Computed values

hybrid DFT (HSE06) run on Ge2As3P (Cm) finished: ΔE_f = -0.02 eV/atom
DFT (r2SCAN) run on Ca3SnS4 (Pm-3m) finished: net magnetization = 0.00 μB per atom
DFT (r2SCAN) run on BaPt (Fm-3m), (100) surface finished: surface energy σ = 0.38 J m-2
r²SCAN+U run on PbVO3 (Imma) finished: ρ_calc = 6.87 g/cc, decomposition energy (negative if stable) = 15 meV per atom
DFT (r2SCAN) run on ZnGa4Se5 (P-3m1) finished: compression modulus = 23 GPa
Boltzmann equation in PBEsol run on Cs4Cd2GeSiTe8 (Pca21), temperature: 300 finished: mean relative phonon linewidth at 300 K (BTE, PBEsol) = 10.29 %
DFT (PBEsol) run on Zr4MoTc7 (P-3m1) finished: net magnetization = 0.00 μB per atom
r²SCAN+U run on Cu2CdO4 (P42/mmc) finished: compression modulus = 87 GPa
hybrid DFT (HSE06) run on ditellurium pentoxide (Te2O5) (C2/c) finished: net magnetization = 0.00 μB per atom
DFT (r2SCAN) run on anti-La2O3-type magnesium nitride finished: net magnetization = 0.00 μB per atom
ensemble Monte Carlo (on r²SCAN's valleys corrected by HSE06) run on HgCdZn2S4 (I-42m), bands: hse06, direction: fastest, kelvin: 300, field: 100, length: 50 finished: electron ⟨v⟩ over the first 50 nm travelled at F = 100 kV/cm = 2.47 10⁷ cm/s, longitudinal electron mobility (∥ E, Monte Carlo) = 490 cm²/Vs
r²SCAN+rVV10 run on hexagonal Li2O2 (P63/mmc) finished: net magnetization = 0.00 μB per atom
r²SCAN+U run on Pb2MoO4 (P-421c) finished: mean linear CTE at 300 K (r2SCAN+U, full QHA) = 6.9 ×10⁻⁶ K⁻¹, fraction of the positive contribution to thermal expansion canceled by modes with negative Grüneisen parameters at 300 K (r2SCAN+U) = 2 %
hybrid DFT (HSE06) run on C2F4 (P21/c) finished: calculated smallest valence-to-conduction band separation at the same k-point = 6.42 eV
fully quasi-harmonic phonons in HSE06 (with r²SCAN's k-mesh correction) run on Ga4Si3P4N12 (P-43n) finished: α_V/3 (300 K, full QHA, HSE06) = 2.1 ×10⁻⁶ K⁻¹
DFT (r2SCAN) run on Y2AlTeSeBr3Cl2 (P-1) finished: average volume per atom = 34.2 Å3/atom